DFT results

* Au<sub>3</sub>RhSn<sub>4</sub>Sr<sub>2</sub> in No. 115: r2SCAN meta-GGA average net Bader charge per Sr atom 1.45 e, average net Bader charge per Rh atom -0.78 e, average net Bader charge per Au atom -1.08 e, average net Bader charge per Sn atom 0.28 e
* Cu2SiSeS2 in Imm2: r2SCAN meta-GGA electron effective mass m<sub>e</sub>* along the a direction 0.16 m_e, electron effective mass m<sub>e</sub>* along the b direction 0.77 m_e, conduction-band effective mass along c 1.6 m_e
* Ac<sub>2</sub>HInS<sub>5</sub> in No. 36: r2SCAN meta-GGA absolute value of the nuclear quadrupole coupling constant of hydrogen 0.150 MHz, highest nuclear quadrupole resonance frequency of hydrogen 0.113 MHz
* V5Mo3 in Cmmm: r2SCAN meta-GGA reflectivity for light of wavelength 450 nm 54 %, reflectivity for light of wavelength 550 nm 60 %, reflectivity for light of wavelength 633 nm 60 %, reflectivity for light of wavelength 650 nm 61 %
* S<sub>2</sub>Si in No. 24: r2SCAN meta-GGA number of electrons in occupied 3p states per Si atom 2.2, number of electrons in occupied 3p states per S atom 4.6, centroid of the occupied S 3p PDOS (E<sub>VBM</sub> = 0) -2.58 eV
* Ni12Cu2Si7 in P-6: r2SCAN meta-GGA average net Bader charge per Ni atom -0.27 e, average net Bader charge per Cu atom 0.14 e, average net Bader charge per Si atom 0.42 e
* Mn2Pd8Al in C2/m: r2SCAN meta-GGA bare plasma frequency ω<sub>pl</sub> 3.70 eV, root mean square (RMS) electron velocity on the Fermi surface 5.12 ×10⁵ m/s, ρ·λ 20.2 ×10⁻¹⁶ Ω m², plasma frequency along the direction where it is lowest 3.21 eV, maximum plasma frequency 4.12 eV, best-axis ρλ 16.7 ×10⁻¹⁶ Ω m²
* C<sub>20</sub>H<sub>13</sub>BrO<sub>2</sub>S in No. 2: r2SCAN+rVV10 number of electrons in occupied 2p states per C atom 2.8, centroid of the occupied C 2p PDOS (E<sub>VBM</sub> = 0) -5.04 eV, number of electrons in occupied 1s states per H atom 0.7, centroid of the occupied H 1s PDOS (E<sub>VBM</sub> = 0) -6.12 eV, number of electrons in occupied 2p states per O atom 4.4, centroid of the occupied O 2p PDOS (E<sub>VBM</sub> = 0) -4.36 eV
* B<sub>2</sub>GaRh<sub>5</sub>Ti<sub>2</sub> in No. 127: r2SCAN meta-GGA number of electrons in occupied 3d states per Ti atom 2.7, DOS-weighted average of E − E<sub>F</sub> over occupied Ti 3d states -2.64 eV, number of electrons in occupied 4d states per Rh atom 8.2, DOS-weighted average of E − E<sub>F</sub> over occupied Rh 4d states -3.75 eV, number of electrons in occupied 4s states per Ga atom 1.1, DOS-weighted average of E − E<sub>F</sub> over occupied Ga 4s states -8.04 eV
* FrSc<sub>5</sub>Te<sub>8</sub> in No. 12: r2SCAN+rVV10 shortest Sc–Te bond length 2.85 Å, shortest Fr–Te bond length 3.98 Å
* HfNPdTi<sub>2</sub> in No. 123: r2SCAN meta-GGA ratio of absorption cross-section to particle volume for a small sphere suspended in water at wavelengths of 400 to 700 nm 16 μm²/μm³, ratio of absorption cross-section to particle volume for a small sphere suspended in water at wavelengths of 700 to 1350 nm 5.0 μm²/μm³
* La2IrAg in P21/m: r2SCAN meta-GGA absorptive part ε<sub>2</sub> of the interband dielectric function averaged from 800 to 2500 nm 29
* C<sub>8</sub>H<sub>8</sub>ClN<sub>3</sub>S in No. 2: r2SCAN+rVV10 number of electrons in occupied 3p states per S atom 4.5, centroid of the occupied S 3p PDOS (E<sub>VBM</sub> = 0) -1.38 eV, number of electrons in occupied 3p states per Cl atom 5.1, centroid of the occupied Cl 3p PDOS (E<sub>VBM</sub> = 0) -3.59 eV
* Ag<sub>5</sub>CaGa<sub>7</sub> in No. 44: r2SCAN meta-GGA main component V<sub>zz</sub> of the EFG tensor at Ca -0.66 ×10²¹ V/m², electric field gradient asymmetry η at the calcium nucleus 0.04, absolute value of the nuclear quadrupole coupling constant of calcium 0.647 MHz, highest nuclear quadrupole resonance frequency of calcium 0.139 MHz
* AgCa<sub>3</sub>Zn<sub>3</sub> in No. 12: r2SCAN meta-GGA CIE L* 88, CIE a* 1, b* value 3, metric chroma C*<sub>ab</sub> 3
* Hf2Ni3Si4 in Cmce: r2SCAN meta-GGA shortest Ni–Si bond length 2.27 Å, shortest Hf–Si bond length 2.76 Å